First-principles data

According to r²SCAN, BaCaN (space group R3m) has a formation energy from the elements of -0.69 eV atom⁻¹.

At the r2SCAN+U level, Sr₂BiCoO₆ (space group P-1) shows a formation energy from the elements of -2.01 eV atom⁻¹.

At the PBEsol level, KSc3Bi2Te2 (space group R-3m) shows a formation energy from the elements of -0.98 eV atom⁻¹.

According to LDA, Sc2AsI2 (space group P-3m1) has a formation energy from the elements of -1.41 eV atom⁻¹.

At the optB86b-vdW level, BiTe₃ (space group R-3m) shows a formation energy from the elements of -0.11 eV atom⁻¹.

According to r2SCAN+rVV10, HgNbS₂ (space group P-6m2) has a formation energy from the elements of -0.91 eV atom⁻¹.

At the BEEF-vdW level, Ca₆N (space group P-3m1) shows a formation energy from the elements of -0.29 eV atom⁻¹.

At the PBEsol level, K₂Dy₃O(BO₃)₃ (space group Cm) shows a formation energy from the elements of -2.88 eV atom⁻¹.